DFT results

Q: What does PBEsol + Boltzmann transport with a constant mean free path give for AuTe₂I (space group Pmma) (relaxed using the r2SCAN functional, b the shortest axis and a the longest) (remark: the same calculation in r2SCAN missed its lab check; without dispersion, so weakly bound layers or chains may lie too far apart; its Fermi surface is small, so slight doping could change this greatly; so anisotropic that a polycrystal's value can lie far from the mean)?
A: The ordinary RH at 295 K (H ∥ a, low-field limit, negative if electron-like) is 51.4 ×10⁻¹⁰ m³/C, the weak-field ordinary Hall coefficient at 295 K with the magnetic field along the b axis is -246 ×10⁻¹⁰ m³/C, the low-field ordinary Hall coeff. (295 K, B ∥ c, n-type negative) is -74.7 ×10⁻¹⁰ m³/C and the low-field ordinary Hall constant at 295 K, averaged over field directions (positive if hole-like) is -89.7 ×10⁻¹⁰ m³/C.

Q: What does LAK + Boltzmann transport with a constant mean free path give for B2 NiAl (space group Pm3̄m) (r2SCAN-optimized geometry) (remark: the same calculation in r2SCAN missed its lab check)?
A: The 295 K ordinary Hall coeff. (low field, − for electrons, + for holes) is 0.625 ×10⁻¹⁰ m³/C.

Q: What does LAK + Boltzmann transport with a constant relaxation time give for Zr5Al3C (space group P63/mcm) (r2SCAN structure) (remark: the same calculation in r2SCAN missed its lab check on Hall coefficients for a constant mean free path; so anisotropic that a polycrystal's value can lie far from the mean)?
A: The ordinary RH at 295 K (H ∥ a, low-field limit, negative if electron-like) is -4.67 ×10⁻¹⁰ m³/C, the low-field ordinary Hall coeff. (295 K, B ∥ c, n-type negative) is 15.1 ×10⁻¹⁰ m³/C and the low-field ordinary Hall constant at 295 K, averaged over field directions (positive if hole-like) is 1.93 ×10⁻¹⁰ m³/C.

Q: What does r2SCAN + spin-orbit coupling + Boltzmann transport with a constant relaxation time give for L12 NbZn3 (space group Pm-3m) (r2SCAN structure) (remark: the same calculation in r2SCAN missed its lab check on Hall coefficients for a constant mean free path; the mean Hall coefficient's sign depends on the scattering that is assumed)?
A: The 295 K ordinary Hall coeff. (low field, − for electrons, + for holes) is -2.35 ×10⁻¹⁰ m³/C.

Q: What does HSE06 + Boltzmann transport with a constant mean free path give for IrPdB (space group Fdd2) (r2SCAN structure, axes c < a < b) (remark: the same calculation in r2SCAN missed its lab check)?
A: The ordinary RH at 295 K (H ∥ a, low-field limit, negative if electron-like) is -6.18 ×10⁻¹⁰ m³/C, the weak-field ordinary Hall coefficient at 295 K with the magnetic field along the b axis is -0.009 ×10⁻¹⁰ m³/C, the low-field ordinary Hall coeff. (295 K, B ∥ c, n-type negative) is 0.193 ×10⁻¹⁰ m³/C and the low-field ordinary Hall constant at 295 K, averaged over field directions (positive if hole-like) is -2.00 ×10⁻¹⁰ m³/C.

Q: What does PBEsol + Boltzmann transport with a constant relaxation time give for Sc₃GaC (space group Pm3̄m) (r2SCAN-optimized geometry) (remark: the same calculation in r2SCAN missed its lab check on Hall coefficients for a constant mean free path; its Fermi surface is small, so slight doping could change this greatly)?
A: The 295 K ordinary Hall coeff. (low field, − for electrons, + for holes) is -308 ×10⁻¹⁰ m³/C.

Task: estimate the PBEsol + Boltzmann transport with a constant relaxation time result for TiAl3-type TaPd₃ (r2SCAN-optimized geometry) (remark: the same calculation in r2SCAN missed its lab check on Hall coefficients for a constant mean free path).
Answer: ordinary RH at 295 K (H ∥ a, low-field limit, negative if electron-like) 2.34 ×10⁻¹⁰ m³/C, low-field ordinary Hall coeff. (295 K, B ∥ c, n-type negative) 4.15 ×10⁻¹⁰ m³/C and low-field ordinary Hall constant at 295 K, averaged over field directions (positive if hole-like) 2.94 ×10⁻¹⁰ m³/C

Q: What does r2SCAN + Boltzmann transport with electron-phonon scattering give for InTaSe₂ (space group P6̄m2) (remark: this method missed its lab check on Hall coefficients for a constant mean free path; the lattice has imaginary phonons at 295 K in one or more functionals; the phonons aren't converged)?
A: The ordinary RH at 295 K (H ∥ a, low-field limit, negative if electron-like) is 5.88 ×10⁻¹⁰ m³/C, the low-field ordinary Hall coeff. (295 K, B ∥ c, n-type negative) is -2.78 ×10⁻¹⁰ m³/C, the low-field ordinary Hall constant at 295 K, averaged over field directions (positive if hole-like) is 2.99 ×10⁻¹⁰ m³/C and the 295 K Hall mobility calculated from directional means (phonon scattering only) is 3.2 cm2/V·s.

Task: estimate the r2SCAN + Boltzmann transport with a constant relaxation time result for Li₂RhIn (space group F4̄3m) (r2SCAN-optimized geometry) (remark: this method missed its lab check on Hall coefficients for a constant mean free path; the mean Hall coefficient's sign depends on the scattering that is assumed).
Answer: 295 K ordinary Hall coeff. (low field, − for electrons, + for holes) 0.429 ×10⁻¹⁰ m³/C

Q: What does r2SCAN + Boltzmann transport with a constant relaxation time give for ZrCu₄Ag (space group F4̄3m) (r2SCAN-optimized geometry) (remark: this method missed its lab check on Hall coefficients for a constant mean free path; the mean Hall coefficient's sign depends on the scattering that is assumed)?
A: The 295 K ordinary Hall coeff. (low field, − for electrons, + for holes) is -0.442 ×10⁻¹⁰ m³/C.

Q: What does r2SCAN + Boltzmann transport with a constant mean free path give for D022 Al₃V (r2SCAN-optimized geometry) (remark: this method missed its lab check; the mean Hall coefficient's sign depends on the scattering that is assumed; the bands' parts of the mean Hall coefficient nearly cancel, so unequal scattering could change even its sign)?
A: The ordinary RH at 295 K (H ∥ a, low-field limit, negative if electron-like) is -5.58 ×10⁻¹⁰ m³/C, the low-field ordinary Hall coeff. (295 K, B ∥ c, n-type negative) is 64.4 ×10⁻¹⁰ m³/C and the low-field ordinary Hall constant at 295 K, averaged over field directions (positive if hole-like) is 17.7 ×10⁻¹⁰ m³/C.

Q: What does r2SCAN + spin-orbit coupling + Boltzmann transport with a constant mean free path give for YCoGe2 (space group Cmcm) (r2SCAN structure, axes c < a < b) (remark: the same calculation in r2SCAN missed its lab check; so anisotropic that a polycrystal's value can lie far from the mean)?
A: The ordinary RH at 295 K (H ∥ a, low-field limit, negative if electron-like) is 2.95 ×10⁻¹⁰ m³/C, the weak-field ordinary Hall coefficient at 295 K with the magnetic field along the b axis is 0.458 ×10⁻¹⁰ m³/C, the low-field ordinary Hall coeff. (295 K, B ∥ c, n-type negative) is 1.51 ×10⁻¹⁰ m³/C and the low-field ordinary Hall constant at 295 K, averaged over field directions (positive if hole-like) is 1.64 ×10⁻¹⁰ m³/C.

Task: estimate the r2SCAN + spin-orbit coupling + Boltzmann transport with a constant mean free path result for Hf₂SnC MAX phase (space group P6₃/mmc) (r2SCAN-optimized geometry) (remark: the same calculation in r2SCAN missed its lab check).
Answer: ordinary RH at 295 K (H ∥ a, low-field limit, negative if electron-like) -2.35 ×10⁻¹⁰ m³/C, low-field ordinary Hall coeff. (295 K, B ∥ c, n-type negative) -1.37 ×10⁻¹⁰ m³/C and low-field ordinary Hall constant at 295 K, averaged over field directions (positive if hole-like) -2.02 ×10⁻¹⁰ m³/C

Q: What does HSE06 + Boltzmann transport with a constant relaxation time give for CaAuBi (space group P6₃mc) (r2SCAN-optimized geometry) (remark: the same calculation in r2SCAN missed its lab check on Hall coefficients for a constant mean free path; without dispersion, so weakly bound layers or chains may lie too far apart; its Fermi surface is small, so slight doping could change this greatly; the mean Hall coefficient's sign depends on the scattering that is assumed; so anisotropic that a polycrystal's value can lie far from the mean)?
A: The ordinary RH at 295 K (H ∥ a, low-field limit, negative if electron-like) is 45.2 ×10⁻¹⁰ m³/C, the low-field ordinary Hall coeff. (295 K, B ∥ c, n-type negative) is -215 ×10⁻¹⁰ m³/C and the low-field ordinary Hall constant at 295 K, averaged over field directions (positive if hole-like) is -41.4 ×10⁻¹⁰ m³/C.

Task: estimate the r2SCAN + Boltzmann transport with a constant relaxation time result for L12 Cu3Au (space group Pm-3m) (r2SCAN structure) (remark: this method missed its lab check on Hall coefficients for a constant mean free path; the mean Hall coefficient's sign depends on the scattering that is assumed).
Answer: 295 K ordinary Hall coeff. (low field, − for electrons, + for holes) 0.133 ×10⁻¹⁰ m³/C

Task: estimate the HSE06 + Boltzmann transport with a constant relaxation time result for NiGa₅ (space group I4/mcm) (r2SCAN-optimized geometry) (remark: the same calculation in r2SCAN missed its lab check on Hall coefficients for a constant mean free path; the mean Hall coefficient's sign depends on the scattering that is assumed; so anisotropic that a polycrystal's value can lie far from the mean).
Answer: ordinary RH at 295 K (H ∥ a, low-field limit, negative if electron-like) 3.08 ×10⁻¹⁰ m³/C, low-field ordinary Hall coeff. (295 K, B ∥ c, n-type negative) 1.60 ×10⁻¹⁰ m³/C and low-field ordinary Hall constant at 295 K, averaged over field directions (positive if hole-like) 2.58 ×10⁻¹⁰ m³/C